hybrid DFT (HSE06) run on Ta-Pt compound Ta₃Pt₄ in I4/mmm, no. 139 finished: DOS within ~0.2 eV of EF = 0.329 states/eV per atom
M06-2X run on beryllium mercury sulfide BeHgS₂ in Cm, no. 8, (001) biaxial strain, ε∥ = +1.5%, ε⊥ = 0 finished: theoretical Eg^dir = 4.521 eV